1. Zn7CaO8 (P3m1, No. 156): DFT-PBEsol formation energy per atom -1.65 eV/atom
2. TaZr2Se2S3Te (Cm, No. 8): rVV10 formation energy per atom -1.21 eV/atom
3. InZnPd2 (Fm-3m, No. 225): DFT-PBEsol formation energy per atom -0.52 eV/atom
4. AgPd4Ca2Sb3 (P-4m2, No. 115): WC (remark: doubtful: it includes the strain energy of another functional's geometry) formation energy per atom -0.67 eV/atom